Simulation summary

Crystal & Case & Functional & Remark & Fraction of the CBM state localized on layer 2 from the bottom [%] & Fraction of the CBM state localized on layer 3 from the bottom [%] \\
\hline
stack of α-In2Se3 (fourfold side up), α-In2Se3 (fourfold side down) and α-In2Se3 (fourfold side down) (bottom to top) in AcBbA CaAbC BcCaB stacking & sites lettered from the bottom, anions in capitals & rev-vdW-DF2 with spin-orbit coupling & not checked against measurements; rough, as the gap is nearly or fully closed & 4 & 92 \\